Crystal; Symmetry; Method; Remark; Formation enthalpy [eV/atom]
Mg2AsH; P4/mmm; DFT (PBEsol); -; -0.4
niobium diphosphide (NbP2); C2/m; SevenNet-0 (machine-learned potential); doubtful: it relaxed to a cell whose proportions differ from the given one's by over 8%; -0.7